Calculated properties

AcBeThN3 in P21/m by r2SCAN meta-GGA -> computed smallest direct gap 1.19 eV, computed E_gap with SO coupling 0.82 eV
CaCu2GaS4 in I-42m, No. 121 by r2SCAN meta-GGA -> magnitude of C_Q(Cu) 11.4 MHz, highest NQR transition frequency for Cu 5.72 MHz, EFG tensor eigenvalue V_zz for Ga 0.39 ×10²¹ V/m², (V_xx − V_yy)/V_zz at the Ga site 0.00, magnitude of C_Q(Ga) 1.63 MHz, highest NQR transition frequency for Ga 0.814 MHz
Ti6O2N in Pnnm, No. 58 by r2SCAN meta-GGA -> shortest Ti–N distance 2.08 Å, shortest Ti–O distance 2.10 Å
Ca3Ni2Ge3 in Cmcm, No. 63 by r2SCAN meta-GGA -> 3d-projected electron count per Ni site in the occupied bands 8.9, occupied Ni 3d band centre relative to E_F -1.85 eV, 4s-projected electron count per Ge site in the occupied bands 1.7, occupied Ge 4s band centre relative to E_F -8.41 eV, 4p-projected electron count per Ge site in the occupied bands 3.6, occupied Ge 4p band centre relative to E_F -2.33 eV
AgCrSnSe2S2 in Imm2 by HSE06 hybrid DFT -> computed smallest direct gap 0.83 eV, computed E_gap with SO coupling 0.80 eV
CrTiSbO6 in P42nm, No. 102 by r2SCAN+U shifted to the HSE06 gap -> long-wavelength refractive index 2.17, ε_∞ 4.70, n(589 nm) 2.24, double refraction at long wavelengths 0.141, birefringence at a wavelength of 589 nm 0.149, Abbe number V_d 23
lanthanum tristannide in P63/mmc, No. 194 by r2SCAN meta-GGA -> interband part of Im ε(ω) at a photon energy of 3 eV 16, interband part of Im ε(ω) at a photon energy of 5 eV 7.7
Ni2PtIn in I-4m2 by r2SCAN meta-GGA -> total spin magnetization with SOC 0.96 μB per formula unit
MnNi4Ga in C2/m, No. 12 by r2SCAN meta-GGA (remark: metallic, and in good metals electrons carry most of the heat) -> bulk-to-shear modulus ratio 2.49, longitudinal speed of sound 5.67 km/s, sound velocity v_T (shear mode) 2.90 km/s, mean sound speed 3.25 km/s, T_Debye 430 K, theoretical minimum κ_L 1.3 W/m·K
Ba3SnO in Imma, No. 74 by r2SCAN+rVV10 -> interband part of Im ε(ω) at a photon energy of 3 eV 7.2, interband part of Im ε(ω) at a photon energy of 5 eV 4.6
FrK4Cl5 in Immm, No. 71 by r2SCAN+rVV10 -> average Bader volume of Fr 41.8 Å3, average Bader volume of K 22.3 Å3, average Bader volume of Cl 40.0 Å3
Mg5Pt6Ga in Immm, No. 71 by r2SCAN meta-GGA -> reflectivity (450 nm) 56 %, reflectivity (550 nm) 57 %, reflectivity (633 nm) 61 %, reflectivity (650 nm) 61 %
RbMnThS4 in P-1, No. 2 by r2SCAN+rVV10 -> energy above hull (E_hull) 90 meV atom⁻¹, cohesive energy of the solid 4.88 eV per atom, theoretical density 4.58 g/cm^3, DFT+SOC formation energy -1.603 eV per atom
ThPa4O10 in R-3m, No. 166 by r2SCAN meta-GGA -> formation enthalpy -3.90 eV per atom
Sc3SbO7 in C2221 by r2SCAN meta-GGA -> energy offset between the first and second valence bands 0.23 eV
K3Nd(PO4)2 in P21/m by HSE06 hybrid DFT (remark: 4f levels left out) -> computed smallest direct gap 6.75 eV